SOGGA gives the (10-10) surface plane of InPtSr (P-62m, hexagonal) (d_slab = 19.7 Å) a density of electronic states g(E) within roughly 0.2 eV on either side of the Fermi level of 0.554 states/eV per atom.
hybrid DFT (HSE06) predicts that the (110) surface plane of Ir5MoV4 (P4/mmm, tetragonal) (d_slab = 7.7 Å) has a calculated energy gap of 0.0 eV.
DFT (r2SCAN) gives an aluminum dopant on a nickel site (Al_Ni) (site 1 of 2) in Ni2Ti (P63/mmc, hexagonal) (1 of 24 replaced) a density of electronic states g(E) within roughly 0.4 eV on either side of the Fermi level of 1.225 states/eV per atom.
DFT (r2SCAN) predicts that a neutral silicon-on-carbon antisite (Si_C) (next to 1 C) in GeSi8C3 (Pmm2, orthorhombic) (cell size N_atoms = 24) has a largest host-atom relaxation distance of 0.366 Å.
hybrid DFT (HSE06) predicts that the (101) surface plane of Fe2Sr2BaO6 (I4/mmm, tetragonal) (d_slab = 7.6 Å) (remark: not the ground state) has a magnetic moment of 0.9 μB/atom.
DFT (r2SCAN) gives a (110) film of ZrAuGa (about 13 Å thick, with Al for the outermost Ga) a workfunction of 4.0 eV.
hybrid DFT (HSE06) gives the (110) surface plane of LiSb3O4Cl2 (Amm2, orthorhombic) (d_slab = 7.5 Å) a calculated minimum vertical band gap of 3.729 eV.
hybrid DFT (HSE06) predicts that a neutral N vacancy (next to 6 Ta) in Ta3V2CN4 (P-6m2) (40-atom cell) has a density of electronic states g(E) within roughly 0.4 eV on either side of the Fermi level of 0.231 states/eV per atom.
PET-OMat-S (machine-learned potential) gives a neutral carbon-site vacancy (V_C) in Nb2Ti3CN4 (I4mm, tetragonal) (50-atom supercell, referenced to the pure elements) a formation energy of 0.0 eV.
DFT (r2SCAN) predicts that a neutral sulfur-site vacancy (V_S) (site 3 of 5) in a sheet of PtSn2S5Se (27-atom supercell, referenced to the pure elements) has a formation energy of 2.0 eV.
BEEF-vdW predicts that Sn5Cu10Te13I2 (Cm, monoclinic) (middle impurity pair) (remark: doubtful: the average over energy may be far from the value at the Fermi level itself, and can even change the other way) has a density of electronic states g(E) within roughly 0.4 eV on either side of the Fermi level of 0.213 states/eV per atom.
optB88-vdW predicts that CoCu2GeO5 (C2/m, monoclinic) has a density of electronic states g(E) within roughly 0.4 eV on either side of the Fermi level of 0.579 states/eV per atom, a spin polarization P close to the Fermi level of -35.56 % and a highest spin magnetic moment among all atomic sites of 2.535 μB.
DFT (r2SCAN) gives a neutral gold-site vacancy (V_Au) (site 2 of 2) in AgAu6Mg (P-6m2, hexagonal) (24-atom supercell, referenced to the pure elements) (remark: doubtful) a formation energy of 0.6 eV.
DFT (PBEsol) predicts that Hf2ZrTiN4 (P3m1) has a V/N of 11 Å³/atom.
r2SCAN+D3(BJ)-ATM predicts that an oxygen dopant on a chlorine site (O_Cl) (3-fold site) in Y2NCl3 (Pbcn, orthorhombic) (1 of 12 replaced) has a substitution energy E_sub of 1.0 eV.
AM05 gives a neutral aluminum-site vacancy (V_Al) (site 1 of 2) in AlGa2P3 (Cm, monoclinic) (36-atom supercell, referenced to the pure elements) (remark: doubtful: it includes the strain energy of another functional's geometry) a formation energy of 4.8 eV.
vdW-DF-cx gives ZnMoZrHf (P4mm, tetragonal) a density of electronic states g(E) within roughly 0.4 eV on either side of the Fermi level of 0.856 states/eV per atom.
DFT (r2SCAN) gives Co4NbTa (P-6m2, hexagonal) a density of electronic states g(E) within roughly 0.4 eV on either side of the Fermi level of 1.177 states/eV per atom, a spin polarization P close to the Fermi level of -17.32 % and a highest spin magnetic moment among all atomic sites of 1.775 μB.
rVV10 predicts that a two-dimensional crystal of W2NbS3Te3 (Cm, monoclinic) (1 monolayer) has a density of electronic states g(E) within roughly 0.2 eV on either side of the Fermi level of 0.469 states/eV per atom.
DFT (PBEsol) predicts that a neutral Pd vacancy (site 5 of 5) in ZrPd14Au (P4/mmm) (32-atom cell, from the pure elements) has a formation energy of 1.6 eV.
rVV10 predicts that an antimony dopant on a sulfur site (Sb_S) in arsenic monosulfide (AsS) (C2/m, monoclinic) (1 of 24 replaced) has a substitution energy E_sub of 0.7 eV.
TM gives the (001) surface plane of Sn2Ca4N (I41/amd, tetragonal) (d_slab = 21.5 Å) (remark: doubtful: it includes the strain energy of another functional's geometry) a surface energy γ of 0.7 J/m².
DFT (PBEsol) predicts that Ba3TaNbTiO9 (P3m1) has a density of electronic states g(E) within roughly 0.4 eV on either side of the Fermi level of 0.232 states/eV per atom and a ΔE_mix vs. P-3m1 Ba3Ta2TiO9 and P-3m1 Ba3Nb2TiO9 of -2.392 meV/atom.
r2SCAN+SOC gives Zr4HfC4 (I4/m, tetragonal) a density of electronic states g(E) within roughly 0.2 eV on either side of the Fermi level of 0.249 states/eV per atom.